Computed values

BLYP predicts that the Ir<sub>2</sub>Co (100) surface (C2/m) (t<sub>film</sub> = 18.6 Å) has a calculated band gap E<sub>g</sub> of 0.0 eV.
r²SCAN gives a (100)-oriented slab of Mo<sub>2</sub>CoB<sub>2</sub> (t ≈ 11 Å, outermost Co atoms replaced with Rh) a calculated band gap E<sub>g</sub> of 0.0 eV.
HSE12s gives the KLiCrO<sub>4</sub> (100) surface (I-4) (t<sub>film</sub> = 13.8 Å) a calculated band gap E<sub>g</sub> of 4.7 eV.
HSE06 gives Zr<sub>3</sub>O<sub>2</sub> (R-3c) a calculated band gap E<sub>g</sub> of 0.0 eV.